DFT-r2SCAN predicts that hexagonal AlHfPd (space group P-62m) has a computed bandgap of 0.0 eV.

DFT-HSE06 predicts that orthorhombic B2H14N2Ra (space group Pnc2) has a computed bandgap of 6.9 eV.

DFT-HSE06 predicts that monoclinic Br2Cl4Cs2Pa (space group C2/m) has a computed bandgap of 3.3 eV.

DFT-HSE06 predicts that monoclinic Rb2S2SeSn (space group C2/m) has a computed bandgap of 3.0 eV.

DFT-HSE06 predicts that monoclinic Ac2Cs3NpTe6 (space group C2/m) has a computed bandgap of 2.0 eV.

DFT-HSE06 predicts that monoclinic As4Ba3Sn2 (space group P2_1/c) has a computed bandgap of 1.3 eV.

DFT-r2SCAN gives orthorhombic Ga3Ir2La (space group Cmcm) a computed bandgap of 0.0 eV.

DFT-HSE06 predicts that Y2GeS (space group R-3m) has a computed bandgap of 0.0 eV.